Computed values

Q: What does r2SCAN meta-GGA give for Nb5Pd (space group Cmmm, No. 65)?
A: The reflectance (450 nm) is 59 %, the reflectance (550 nm) is 65 %, the reflectance (633 nm) is 70 % and the reflectance (650 nm) is 70 %.

Q: What does r²SCAN+U shifted to the HSE06 gap give for cobaltomenite (CoSeO3·2H2O)?
A: The refractive index at long wavelengths is 1.74, the electronic permittivity is 3.02, the refractive index at 589 nm is 1.76, the birefringence at long wavelengths is 0.083, the birefringence at 589 nm is 0.089 and the Abbe number is 42.
When it is measured, the refractive index is 1.728 (cobaltomenite, at 589 nm, single value for biaxial crystal).

Task: estimate the r²SCAN+rVV10 result for C10H22O2 (space group P2_1/c, No. 14).
Answer: bulk over shear modulus 1.89, longitudinal sound speed 4.52 km/s, transverse sound speed 2.52 km/s, mean sound speed 2.81 km/s, Debye temperature 435 K and minimum lattice thermal conductivity 1.4 W/(m K)

Task: estimate the HSE06 hybrid DFT result for Y2PtSe (space group R-3m, No. 166).
Answer: theoretical band gap 0.00 eV

Q: What does r²SCAN+rVV10 give for Cs2RhBr5 (space group I4mm)?
A: The formation energy is -1.25 eV per atom.

Task: estimate the r2SCAN meta-GGA result for Ba2V2O7 (space group P-1, No. 2).
Answer: elastic constant (C44) 22.0 GPa, elastic constant (C55) 17.5 GPa, elastic constant (C66) 10.5 GPa, elastic constant (C14) 5.8 GPa, elastic constant (C15) -3.1 GPa and elastic constant (C16) -0.8 GPa

Task: estimate the r2SCAN meta-GGA result for Sc4HfAg3 (space group P4/mmm, No. 123).
Answer: interband ε2 (3 eV) 9.0 and interband ε2 (5 eV) 5.9

Task: estimate the HSE06 hybrid DFT result for Li3Pa2PuTe6 (space group C2/m, No. 12).
Answer: theoretical band gap 0.00 eV

Task: estimate the r2SCAN meta-GGA result for Mg7Au2In (space group I4/mmm, No. 139).
Answer: reflectance (450 nm) 75 %, reflectance (550 nm) 69 %, reflectance (633 nm) 70 % and reflectance (650 nm) 68 %

Task: estimate the r2SCAN meta-GGA result for SrIr3Ge7 (space group R-3c, No. 167).
Answer: formation energy -0.40 eV per atom

Q: What does r2SCAN meta-GGA give for Hf6ZrNb (space group Amm2)?
A: The colour CIELAB (L*) is 80, the colour CIELAB (a*) is 1, the colour CIELAB (b*) is 5 and the colour CIELAB (C*) is 5.

Task: estimate the r2SCAN meta-GGA result for Cu2SiSe3 (space group Cmc2_1, No. 36).
Answer: electron mass (along c) 0.11 m_e, electron mass (along a) 0.20 m_e and electron mass (along b) 0.23 m_e

Q: What does r2SCAN meta-GGA give for Mg14VGa (space group Amm2, No. 38)?
A: The net magnetic moment is 0.00 μB per atom.

Q: What does r2SCAN meta-GGA give for the 119Sn Mössbauer spectrum of Ca2Ag3Sn5 (space group Cmc2_1, No. 36)?
A: The mean isomer shift against CaSnO3 or SnO2 is 2.37 mm/s.

Task: estimate the r²SCAN shifted to the HSE06 gap + SOC result for Cs3PbGe2Br9 (space group P-3m1, No. 164).
Answer: refractive index at 589 nm (across c) 2.79 and refractive index at 589 nm (along c) 2.81

Q: What does r2SCAN meta-GGA give for MgZnGa2 (space group Cmcm, No. 63)?
A: The field gradient Vzz (Mg) is -0.14 ×10²¹ V/m², the field gradient's asymmetry (Mg) is 0.89, the quadrupole coupling size (Mg) is 0.657 MHz, the highest NQR line (Mg) is 0.177 MHz, the field gradient Vzz (Zn) is 0.53 ×10²¹ V/m² and the field gradient's asymmetry (Zn) is 0.32.